amorphous SiO<sub>2</sub> surface with an OH density of 4.1 nm⁻², reaction C5H15N2Si* + H* → CH4 + C4H12N2Si* at a full inhibitor layer of tris(dimethylamino)(methyl)silane (bound by SiMe(NMe2)3 + H* → SiC5H15N2* + C2H7N; 1.4 per nm²), 1.45 nm² cell by transition-state theory on r2SCAN+rVV10 (remark: this method missed its lab check on layers' densities and losses; one patch of a glass that a learned potential made; the slab has a lower form) -> Arrhenius activation energy for desorption of the gaseous product at 250 °C 0.05 eV, base-10 logarithm of the Arrhenius A factor for release of the gaseous product from the surface, in s⁻¹, at 250 °C 12.3, log10(k<sub>des</sub>/s⁻¹) of the gaseous product at 250 °C 11.8
chlorine substituting for oxygen in amorphous In<sub>2</sub>O<sub>3</sub>, at an O site originally bonded to In at 2.05 Å, In at 2.11 Å, In at 2.20 Å, In at 2.23 Å by DFT-HSE06 (remark: a learned potential made the glass; not checked against measurements; one site in one model) -> energy change on filling the oxygen vacancy from ½Cl<sub>2</sub> (charge 0 before and +1 after, Fermi level at the conduction band edge, negative if favourable) -1.30 eV, energy change on filling the oxygen vacancy from ½Cl<sub>2</sub> (charge +2 before and +1 after, Fermi level at the conduction band edge, negative if favourable) -1.04 eV
a-Si<sub>3</sub>N<sub>4</sub> with 4.3 NH<sub>2</sub>/nm² and 4.3 NH/nm², reaction [C2F3O2]* + Mo(CO)6 → [C2F3O2]Mo(CO)5* + CO at a full inhibitor layer of CF3COOH (bound by CF3COOH + NH2* → C2O2F3* + NH3; 3.4 per nm²), less one molecule per cell,, 1.16 nm² cell by r2SCAN+rVV10 (remark: one patch of a glass that a learned potential made; the slab has a lower form) -> Bader partial charge on the reacting O atom in the transition-state structure -1.21 e, Bader partial charge on the reacting Mo atom in the transition-state structure 1.45 e, Bader partial charge on the reacting C atom in the transition-state structure 1.15 e
(-111) facet of monoclinic HfO<sub>2</sub> hydroxylated to 2.3 terminal and 2.3 bridging OH sites per nm², band of the antisymmetric deformation of CH3 bonded to Si (4 modes per cell) at the reacting site after the step O-H* + SiMe2(NMe2)2 → O-SiMe2(NMe2)* + HNMe2, 1.3 nm² cell by r2SCAN+rVV10 (remark: such values missed their lab check in r2SCAN+rVV10; the product may have lower forms) -> harmonic band position averaged over modes with intensities as weights 1466 cm-1, harmonic wavenumber with deuterium substituted for hydrogen 1056 cm-1